Computed values

At the GGA-PBEsol level, BiSn$_{4}$Ga$_{2}$As in P1 shows a heat of formation of 0.0 eV atom⁻¹.

According to MACE-MPA-0 (machine-learned potential), AcAgSO6 in P312 (remark: without LO-TO splitting) has a highest optical phonon frequency at Γ of 651 cm⁻¹.